We ran r2SCAN on a Zn atom (bonded to 4 O; 3.15 Å from the defect) at an O vacancy (charge +2; the missing O was bonded to 2 In, 1 Ga and 1 Zn; nearest metals Ga at 2.1 Å, In at 2.4 Å, Zn at 2.6 Å, In at 2.8 Å and Zn at 3.2 Å) in glassy InGaZnO4 (remark: not checked against measurements; a learned potential made the glass; includes a lasting rearrangement of the glass; without the cell's charged background, about 0.2 eV higher per unit of positive charge; with the core hole its sign may differ) and found that its Zn 1s binding energy shift without final-state effects, relative to the Zn average in the defect-free film is -0.04 eV and its initial-state Zn 1s core-level binding energy shift relative to the same atom in the defect-free structure is 0.21 eV.